Task: estimate the RPBE//rev-vdW-DF2 result for splitting of chemisorbed CH₃CCH₂ into adsorbed CH₂CCH₂ and a hydrogen adatom on Si-terminated WSi₂(112) with the tetragonal structure (remark: not checked against measurements).
Answer: reaction energy with each species adsorbed separately 0.20 eV

Q: What does rev-vdW-DF2 give for the reaction Al(CH3)F2* → AlF2* + CH3* on Al/Ir-terminated IrAl(110) (remark: this method puts whole depositions too far uphill)?
A: The reaction energy with each species adsorbed separately is -0.10 eV.

Task: estimate the ωB97M-V//r2SCAN+rVV10 with a CCSD(T) cluster correction result for the etch step (*Si)2(*SiF)SiF + H(g) → (*Si)2SiHF + *SiF• (H• breaking the Si-Si dimer bond) on Si(100)-(2×1), with one F on each dimer atom (1.18 nm² cell) (remark: not checked against measurements).
Answer: E(product) − E(separated reactants) -1.37 eV

Task: estimate the RPBE//rev-vdW-DF2 result for splitting of chemisorbed Mo(C₆H₆) into a molybdenum adatom and adsorbed C₆H₆ on Mo(321) (remark: this method puts whole depositions too far uphill).
Answer: reaction energy with each species adsorbed separately 0.03 eV

Q: What does rev-vdW-DF2 give for the reaction Ru(acac)2(CO)2* → Ru(acac)2(CO)* + CO* on Ru/Si-terminated CsCl-type RuSi(110) (acac: acetylacetonate) (remark: this method puts whole depositions too far uphill)?
A: The reaction energy with each species adsorbed separately is -1.42 eV.

Q: What does RPBE//rev-vdW-DF2 give for cyclo[C(CH(CH₃)₂)CH₂CH₂C(CH₃)CHCH]_ad → cyclo[C(CH(CH₃)₂)CHCH₂C(CH₃)CHCH]_ad + H_ad on the (10-15) surface of Ru (remark: not checked against measurements)?
A: The reaction energy with each species adsorbed separately is -0.41 eV.

Q: What does rev-vdW-DF2//r2SCAN+rVV10 give for the reaction P (adatom) + Si (top layer) → P (top layer) + Si (adatom) (an adatom's exchange into the top layer) on clean Si(001)-(2×1) (lateral cell area of 2.36 nm²) (remark: not checked against measurements; a bare dimer is flat rather than buckled in some state)?
A: The ΔE_rxn, product at the best site found is -0.33 eV.

Task: estimate the rev-vdW-DF2 result for the reaction chain-C6* → CCCCC* + C* on Si-terminated C54-TiSi2(111) (chain-C6: a chain of bare carbon atoms) (remark: not checked against measurements; the surface itself rearranges).
Answer: reaction energy with each species adsorbed separately -0.27 eV

Task: estimate the RPBE//rev-vdW-DF2 result for the reaction CH2CCH* + O* → CH2CC* + OH* on Cu(111) (remark: not checked against measurements).
Answer: reaction energy with each species adsorbed separately -0.16 eV

Task: estimate the RPBE//rev-vdW-DF2 result for the bimolecular surface reaction of Al(CH₃)₃Cl and Rh(CO)₂ adsorbates to Al(CH₃)₂Cl and Rh(CH₃)(CO)₂ adsorbates on the (111) face of rhodium (remark: this method puts whole depositions too far uphill; a pose with a barely broken bond is lower).
Answer: reaction energy with each species adsorbed separately -0.86 eV

Q: What does rev-vdW-DF2 give for the reaction cyclo[C(CH₂CH₃)CH₂CH₂CH₂CH]* → cyclo[C(CH₂CH₃)CH₂CH₂CHCH]* + H* on Al-terminated RuAl(100) (remark: not checked against measurements)?
A: The reaction energy with each species adsorbed separately is 0.17 eV.

Q: What does rev-vdW-DF2 give for the elementary step Mo(NH)F₅* → Mo(HF)NF₄* on β-Mo₂N(001) with Mo/N termination (remark: this method puts whole depositions too far uphill)?
A: The reaction energy with each species adsorbed separately is 0.68 eV.

Task: estimate the r2SCAN+rVV10 result for the reaction [C6H5S]* + HfCp(NMe2)3 → NMe2* + [C6H5S]Hf(C5H5)(NMe2)2 (HfCp(NMe2)3 = (cyclopentadienyl)tris(dimethylamido)hafnium) at a full inhibitor layer of benzenethiol (bound by PhSH + OH* → C6H5S* + H2O; 4.2 per nm²), less one molecule per cell, on a-HfO₂ (6.7 OH/nm²) (slab cell with a surface area of 1.19 nm²) (remark: not checked against measurements; one patch of a glass that a learned potential made).
Answer: reaction energy from the separated reactants to the adsorbed products -0.61 eV and reaction energy between isolated reactants and isolated products -0.04 eV

Q: What does PBE0-D3(BJ) on r2SCAN+rVV10 geometries give for the reaction Si-O + HF → Si-F + H-O of one molecule with one Si-O bond in Si₄O₅N₂ in non-crystalline form (site selected for a low-energy activated complex, Si–O distance 1.64 Å, first shell of 3 O and 1 N for the attacked Si and 2 Si for the leaving O, Si–O–Si = 125°) (remark: the same calculation in r2SCAN+rVV10 missed its lab check on reaction energies; a learned potential made the glass; the attacked bond doesn't fully break)?
A: The energy change on reaction, starting from the free gas and the gas-free glass (negative when favoured) is -0.31 eV.

Task: estimate the r2SCAN+rVV10 result for the reaction Si-O + HBr → Si-Br + H-O of one molecule with one Si-O bond in organosilicate glass (SiCOH) with one methyl group to each Si (modelled as Si22C22O33H66) (at one 1.63 Å bond picked as typical, with the attacked Si bonded to 3 O and 1 C, and the leaving O to 2 Si at an angle of 148° to the bond) (remark: this method missed its lab check on reaction energies; the glass is a bond-switching model).
Answer: energy change on reaction, starting from the free gas and the gas-free glass (negative when favoured) 0.45 eV

Task: estimate the HSE06-D3(BJ)//r2SCAN+rVV10 result for the etch step *Ga + *OH + HCl(g) → *Ga-Cl + H2O(g) (HCl turning OH into H2O) on GaN(10-10) with coadsorbed OH (one on each surface Ga) and H (one on each surface N) (0.99 nm² slab model) (remark: not checked against measurements).
Answer: ΔE_rxn with reactants and products at infinite separation -0.67 eV, reaction energy ΔE_r (free reactants to adsorbed products, desorption excluded) -1.25 eV and energy required to desorb the volatile reaction product 0.58 eV